Simulation summary

When cubic cadmium sulfide in F-43m (under 2 GPa) is calculated with r2SCAN+D3(BJ), the calculated E_g (direct) is 1.611 eV. As measured, CdS (sphalerite, F-43m) at ambient pressure has a band gap of 2.4 eV.